We ran r²SCAN on rhombohedral ordered AlP0.25As0.75 (space group R3m) (+1% biaxial strain in the (0001) plane) and found that its unit cell dimension a is 4.017 Å, its c is 38.78 Å, its density is 3.342 g/cm3, its ⟨d_NN⟩ is 2.433 Å, its d_min(As–first shell) is 2.457 Å and its longest As bond length in the first coordination shell is 2.460 Å.

We ran r²SCAN on trigonal Ge5Si (space group P3m1) and found that its unit cell dimension a is 3.982 Å, its c is 9.755 Å, its density is 4.851 g/cm3 and its ⟨d_NN⟩ is 2.427 Å.

We ran r2SCAN+D3(BJ) on hexagonal SnSTe (space group P63mc) (-1% uniaxial strain along [1-100]) and found that its mean transverse strain ε_trans is 0.411 %.

We ran PET-OMat-S+D3(BJ) (machine-learned potential) on triclinic ordered In0.5Ga0.25Al0.25Sb0.5As0.5 (space group P1) and found that its Hill shear modulus is 27.18 GPa, its Hill Young's modulus E_H is 69.67 GPa, its highest phonon frequency at q = 0 for the cell used in the calculation is 342.8 1/cm, its excess enthalpy over a mechanical mixture of I-4 In2GaAlAs4 and I-4 In2GaAlSb4 is 8.088 meV/atom, its Poisson's ratio (Hill) is 0.281 and its Vickers hardness (empirical model) is 4.104 GPa.